DFT results

PBE0-D3(BJ) gives the gas-phase reaction BiH2(NEt2) → BiH + HNEt2 an absolute value of the TS imaginary frequency of 1385 cm^-1, a r‡(Bi···H), breaking of 1.858 Å, a r‡(Bi···N), breaking of 2.297 Å and a r‡(N···H), forming of 1.564 Å.

PBE0-D3(BJ) predicts that the gas-phase reaction Ga(dmap)3 + H2O → Ga(OH)(dmap)2 + Hdmap (dmap: 1-dimethylamino-2-propoxo) has an absolute value of the TS imaginary frequency of 735 cm^-1, a r‡(O···H), breaking of 1.152 Å, a r‡(Ga···O), breaking of 2.180 Å, a r‡(O···H), forming of 1.249 Å and a r‡(Ga···O), forming of 2.038 Å.

PBE0-D3(BJ) gives the gas-phase reaction GaMe2Cl + HF → GaMeFCl + CH4 an absolute value of the TS imaginary frequency of 1051 cm^-1, a r‡(F···H), breaking of 1.155 Å, a r‡(Ga···C), breaking of 2.129 Å, a r‡(C···H), forming of 1.427 Å and a r‡(Ga···F), forming of 2.010 Å.

PBE0-D3(BJ) gives the gas-phase reaction Rh(thd)(cod) + H2 → RhH(cod) + Hthd (cod: 1,5-cyclooctadiene, thd: 2,2,6,6-tetramethyl-3,5-heptanedionato) an absolute value of the TS imaginary frequency of 508 cm^-1, a R(H-H) at the transition state, bond breaking of 0.929 Å, a r‡(Rh···O), breaking of 2.976 Å, a r‡(O···H), forming of 1.398 Å and a r‡(Rh···H), forming of 1.708 Å.

PBE0-D3(BJ) gives the gas-phase reaction HfEt4 + H2O → HfEt3(OH) + C2H6 an absolute value of the TS imaginary frequency of 837 cm^-1, a r‡(O···H), breaking of 1.129 Å, a r‡(Hf···C), breaking of 2.399 Å, a r‡(C···H), forming of 1.528 Å and a r‡(Hf···O), forming of 2.207 Å.

PBE0-D3(BJ) predicts that the gas-phase reaction SiMe3Cl + HF → SiMe2FCl + CH4 has an absolute value of the TS imaginary frequency of 831 cm^-1, a r‡(F···H), breaking of 1.240 Å, a r‡(Si···C), breaking of 2.129 Å, a r‡(C···H), forming of 1.287 Å and a r‡(Si···F), forming of 1.967 Å.

PBE0-D3(BJ) predicts that the gas-phase reaction Sr(OtBu)2 → Sr(OH)(OtBu) + Me2C=CH2 has an absolute value of the TS imaginary frequency of 1111 cm^-1, a r‡(C···H), breaking of 1.630 Å, a r‡(O···C), breaking of 1.524 Å and a r‡(O···H), forming of 1.096 Å.

PBE0-D3(BJ) gives the gas-phase reaction YCp3 + H2O → YCp2(OH) + CpH an absolute value of the TS imaginary frequency of 988 cm^-1, a r‡(O···H), breaking of 1.362 Å, a r‡(Y···C), breaking of 3.650 Å, a r‡(C···H), forming of 1.311 Å and a r‡(Y···O), forming of 2.190 Å.

PBE0-D3(BJ) gives the gas-phase reaction V(OEt)4 + NH3 → V(NH2)(OEt)3 + EtOH an absolute value of the TS imaginary frequency of 971 cm^-1, a r‡(N···H), breaking of 1.345 Å, a r‡(V···O), breaking of 2.052 Å, a r‡(O···H), forming of 1.145 Å and a r‡(V···N), forming of 2.055 Å.

PBE0-D3(BJ) gives the gas-phase reaction SiMe3(NMe2) + H2O → SiMe2(NMe2)(OH) + CH4 an absolute value of the TS imaginary frequency of 1197 cm^-1, a r‡(O···H), breaking of 1.244 Å, a r‡(Si···C), breaking of 2.259 Å, a r‡(C···H), forming of 1.341 Å and a r‡(Si···O), forming of 2.000 Å.

PBE0-D3(BJ) gives the gas-phase reaction SiH3(NHiPr) → SiH2 + iPrNH2 an absolute value of the TS imaginary frequency of 1557 cm^-1, a r‡(Si···H), breaking of 1.621 Å, a r‡(Si···N), breaking of 1.863 Å and a r‡(N···H), forming of 1.377 Å.

PBE0-D3(BJ) predicts that the gas-phase reaction SiH3(OEt) → SiH2 + EtOH has an absolute value of the TS imaginary frequency of 1529 cm^-1, a r‡(Si···H), breaking of 1.624 Å, a r‡(Si···O), breaking of 1.867 Å and a r‡(O···H), forming of 1.261 Å.

PBE0-D3(BJ) predicts that the gas-phase reaction Hf(OEt)4 + H2O → Hf(OH)(OEt)3 + EtOH has an absolute value of the TS imaginary frequency of 789 cm^-1, a r‡(O···H), breaking of 1.240 Å, a r‡(Hf···O), breaking of 2.166 Å, a r‡(O···H), forming of 1.165 Å and a r‡(Hf···O), forming of 2.204 Å.

PBE0-D3(BJ) predicts that the gas-phase reaction In(NMe2)3 + H2O → In(NMe2)2(OH) + HNMe2 has an absolute value of the TS imaginary frequency of 658 cm^-1, a r‡(O···H), breaking of 1.134 Å, a r‡(In···N), breaking of 2.164 Å, a r‡(N···H), forming of 1.406 Å and a r‡(In···O), forming of 2.287 Å.

PBE0-D3(BJ) predicts that the gas-phase reaction Se(SiMe3)2 + H2O → Se(SiMe3)(OH) + SiHMe3 has an absolute value of the TS imaginary frequency of 1656 cm^-1, a r‡(O···H), breaking of 1.180 Å, a r‡(Se···Si), breaking of 3.055 Å, a r‡(Si···H), forming of 1.893 Å and a r‡(Se···O), forming of 2.084 Å.

PBE0-D3(BJ) gives the gas-phase reaction TeH(iBu) → Te + isobutane an absolute value of the TS imaginary frequency of 1015 cm^-1, a r‡(Te···H), breaking of 1.721 Å, a r‡(Te···C), breaking of 2.443 Å and a r‡(C···H), forming of 1.443 Å.

PBE0-D3(BJ) gives the gas-phase reaction TaF5 + NH3 → TaF4(NH2) + HF an absolute value of the TS imaginary frequency of 81 cm^-1, a r‡(N···H), breaking of 1.769 Å, a r‡(Ta···F), breaking of 3.002 Å, a r‡(F···H), forming of 0.948 Å and a r‡(Ta···N), forming of 2.001 Å.

PBE0-D3(BJ) gives the gas-phase reaction GaCp + H2O → Ga(OH) + CpH an absolute value of the TS imaginary frequency of 1046 cm^-1, a r‡(O···H), breaking of 1.305 Å, a r‡(Ga···C), breaking of 3.407 Å, a r‡(C···H), forming of 1.339 Å and a r‡(Ga···O), forming of 1.962 Å.

ωB97M-V predicts that the gas-phase reaction Si(CH3)3(OC(CF3)(CHC(CF3)(O))) → Hhfac + Si(CH2)(CH3)2 (Hhfac: hexafluoroacetylacetone (enol)) has a transition-state imaginary frequency, given as a positive number of 1015 cm^-1, a d(C–H) at the transition state for the bond being cleaved of 1.571 Å, a d(Si–O) at the transition state for the bond being cleaved of 2.604 Å and a d(O–H) at the transition state for the incipient bond of 1.141 Å.

ωB97M-V gives the gas-phase reaction Se(NMe2)2 + NH3 → Se(NH2)(NMe2) + HNMe2 an absolute value of the TS imaginary frequency of 212 cm^-1, a r‡(N···H), breaking of 1.585 Å, a r‡(Se···N), breaking of 1.960 Å, a r‡(N···H), forming of 1.088 Å and a r‡(Se···N), forming of 2.255 Å.

PBE0-D3(BJ) predicts that the gas-phase reaction W(NtBu)2(NMe2)2 + HF → W(NtBu)2F(NMe2) + HNMe2 has an absolute value of the TS imaginary frequency of 328 cm^-1, a r‡(F···H), breaking of 1.134 Å, a r‡(W···N), breaking of 2.105 Å, a r‡(N···H), forming of 1.271 Å and a r‡(W···F), forming of 2.652 Å.

PBE0-D3(BJ) predicts that the gas-phase reaction VCp2 + H2O → VCp(OH) + CpH has an absolute value of the TS imaginary frequency of 946 cm^-1, a r‡(O···H), breaking of 1.375 Å, a r‡(V···C), breaking of 3.130 Å, a r‡(C···H), forming of 1.275 Å and a r‡(V···O), forming of 1.982 Å.

PBE0-D3(BJ) predicts that the gas-phase reaction Si(nPr)Cl3 → SiHCl3 + propene has an absolute value of the TS imaginary frequency of 376 cm^-1, a r‡(C···H), breaking of 1.940 Å, a r‡(Si···C), breaking of 2.078 Å and a r‡(Si···H), forming of 1.534 Å.

PBE0-D3(BJ) predicts that the gas-phase reaction AsEt3 + HF → AsEt2F + C2H6 has an absolute value of the TS imaginary frequency of 761 cm^-1, a r‡(F···H), breaking of 1.367 Å, a r‡(As···C), breaking of 2.452 Å, a r‡(C···H), forming of 1.240 Å and a r‡(As···F), forming of 2.230 Å.

PBE0-D3(BJ) gives the gas-phase reaction CH3CH(CH3)NCHCH3 → CH3CHCH2 + CH3CHNH a transition-state imaginary frequency, given as a positive number of 942 cm^-1, a d(C–H) at the transition state for the bond being cleaved of 1.794 Å, a d(C–N) at the transition state for the bond being cleaved of 1.504 Å and a d(N–H) at the transition state for the incipient bond of 1.119 Å.

PBE0-D3(BJ) gives the gas-phase reaction Sc(OiPr)3 → ScH(OiPr)2 + Me2CO an absolute value of the TS imaginary frequency of 79 cm^-1, a r‡(C···H), breaking of 2.584 Å, a r‡(Sc···O), breaking of 2.152 Å and a r‡(Sc···H), forming of 1.891 Å.

PBE0-D3(BJ) gives the gas-phase reaction SiMe3(OMe) + HF → SiMe3F + MeOH an absolute value of the TS imaginary frequency of 338 cm^-1, a r‡(F···H), breaking of 1.346 Å, a r‡(Si···O), breaking of 1.869 Å, a r‡(O···H), forming of 1.049 Å and a r‡(Si···F), forming of 2.007 Å.

PBE0-D3(BJ) predicts that the gas-phase reaction Y(MeCp)3 + H2O → Y(MeCp)2(OH) + MeCpH has an absolute value of the TS imaginary frequency of 1039 cm^-1, a r‡(O···H), breaking of 1.334 Å, a r‡(Y···C), breaking of 3.590 Å, a r‡(C···H), forming of 1.324 Å and a r‡(Y···O), forming of 2.211 Å.

PBE0-D3(BJ) gives the gas-phase reaction BMe2(vinyl) → BHMe2 + C2H2 an absolute value of the TS imaginary frequency of 160 cm^-1, a r‡(C···H), breaking of 1.996 Å, a r‡(B···C), breaking of 1.839 Å and a r‡(B···H), forming of 1.227 Å.

PBE0-D3(BJ) gives the gas-phase reaction Hf(NEtMe)4 + H2O → Hf(NEtMe)3(OH) + HNEtMe an absolute value of the TS imaginary frequency of 348 cm^-1, a r‡(O···H), breaking of 1.086 Å, a r‡(Hf···N), breaking of 2.216 Å, a r‡(N···H), forming of 1.477 Å and a r‡(Hf···O), forming of 2.359 Å.

PBE0-D3(BJ) predicts that the gas-phase reaction SeI2 + H2O → SeI(OH) + HI has an absolute value of the TS imaginary frequency of 784 cm^-1, a r‡(O···H), breaking of 1.264 Å, a r‡(Se···I), breaking of 3.213 Å, a r‡(I···H), forming of 1.851 Å and a r‡(Se···O), forming of 1.888 Å.

PBE0-D3(BJ) gives the gas-phase reaction TeH(nPr) → TeH2 + propene an absolute value of the TS imaginary frequency of 141 cm^-1, a r‡(C···H), breaking of 1.130 Å, a r‡(Te···C), breaking of 3.727 Å and a r‡(Te···H), forming of 2.450 Å.